Computed values

4H-SiC [P63mc], Sc on Si's site next to Si on C's site, 4H polytype, charge +3, Cs symmetry, local vibrational mode: the highest of 3, mostly of atoms other than the defect's Si, in a phonon gap | r²SCAN (remark: its lab check passed, but had no case like this) | Δω_harm (²⁸Si→³⁰Si at defect Si): -0.5 cm^-1
gallium nitride, silicon replacing gallium next to interstitial fluorine, charge 0, Cs symmetry, local vibrational mode: the 10th highest of 10 found about its light atoms, in a phonon gap | r²SCAN (remark: its lab check passed, but had no case like this; further local modes may be missing) | Δω_harm (²⁸Si→³⁰Si at defect Si): -0.7 cm^-1